First-principles data

[HSE06 on r2SCAN geometries] amorphous Zr2Al2O7 with one added Zn atom, q = +2, midgap Fermi level, mean over the most stable site in each supercell (remark: not checked against measurements; a learned potential made the glass): solution energy relative to an isolated Zn atom = -1.66 eV
[PBEsol on r2SCAN geometries] WC in P-6m2, Be substituting for W (remark: not checked against measurements; may not be converged with the cell's size): defect formation energy of dissolved Be, chemical potentials fixed by bulk Be and bulk W = 4.69 eV
[PBEsol on r2SCAN geometries] RhSi in Pnma, Ir interstitial (remark: not checked against measurements; it pushes an atom of Rh off its site): Ir defect formation energy (reference: elemental bulk Ir) = 3.06 eV
[r2SCAN on r2SCAN+rVV10 geometries] OSG network (SiCOH) of composition Si22C22O33H66 with as many CH3 groups as silicon atoms, one Cl2 molecule, lowest-energy site in one cell, centered 2.36 Å from the nearest atom of the pristine glass, shortest contact Cl–H 2.66 Å (remark: not checked against measurements; the glass is a bond-switching model; for the intact gas, which may also react with the glass): insertion energy (from the gas phase, negative when bound) = -0.13 eV
[rev-vdW-DF2 on r2SCAN+rVV10 geometries] vitreous TiSi2O6, one Kr atom, lowest-energy site in one cell, centered 3.24 Å from the nearest atom of the pristine glass, shortest contact Kr–O 3.35 Å (remark: not checked against measurements; a learned potential made the glass; bonds of the glass change): insertion energy (from the gas phase, negative when bound) = -0.31 eV
[r2SCAN+rVV10 on rescaled r2SCAN geometries] NbC in Fm-3m, one F atom captured by the Nb monovacancy, F in a Nb vacancy surrounded by 5 Nb and 7 C, C host atoms displaced from ideal sites, vacancy creation included, F supplied from F2 gas, removed Nb to pure Nb (remark: not checked against measurements; the defect's cell may have distorted, which slightly raises its energy): solution energy without ZPE correction = 2.36 eV, solution energy with zero-point vibrational energy (ZPVE) evaluated at the r2SCAN level = 2.38 eV
[r²SCAN] Ti5Si3 in P6_3/mcm, Ca substituting for Ti, lowest-energy inequivalent site, rich limits bounded by the elemental phases or spontaneous vacancy formation, competing compounds not considered (remark: not checked against measurements): solution energy of Ca under Ti-rich conditions, relative to bulk Ca = 2.09 eV, solution energy of Ca under Si-rich conditions, relative to bulk Ca = 0.79 eV
[RPBE on r2SCAN geometries] TaB2 in P6/mmm, Zr substituting for Ta (remark: not checked against measurements): defect formation energy of dissolved Zr, chemical potentials fixed by bulk Zr and bulk Ta = -1.18 eV